Simulation summary

| Compound | System | Method | Remark | Result |
|---|---|---|---|---|
| amorphous InGaZnO$_{4}$ | defect-free, quenched sample 5 | r2SCAN ΔSCF | such values missed their lab check; a learned potential made the glass | change in mean BE(O 1s) − mean BE(In 3d) vs. crystalline In$_{2}$O$_{3}$ 0.11 eV; change in the average O 1s − Ga 2p binding energy difference relative to crystalline β-Ga$_{2}$O$_{3}$ -0.18 eV; change in mean BE(O 1s) − mean BE(Zn 2p) vs. crystalline ZnO -0.32 eV |
| OH-terminated amorphous SiO$_{2}$ (4.1 OH nm⁻²) | C atom (in C3H10N, which has no bond to the surface; bonded to 3 H and N; one of 3 alike) of reacted NMe3 (turned into C3H10N (with H from the slab, with no bond to the surface)), coverage 0.69 per nm² | PBEsol ΔSCF on r2SCAN+rVV10 geometries | not checked against measurements; one small patch, and a learned potential made the glass; the surface is metastable, as it has a lower form; other products may be lower | core-level C 1s binding-energy shift (relative to C bonded to 3 H and N in gaseous NMe3) 0.87 eV |